DFT results

| Crystal | Case | Theory | Minimum O-Ta distance from the solute [Å] | Minimum O-N distance from the solute [Å] | Atoms-in-molecules (AIM) charge of the O solute atom [e] | Site volume of the O solute from Voronoi tessellation [Å3] |
|---|---|---|---|---|---|---|
| O substituting for N at the (10-12) twin boundary in WC-type TaN | most stable site, one solute atom per 0.69 nm² | r²SCAN | 2.17 | 2.80 | -1.32 | 12.0 |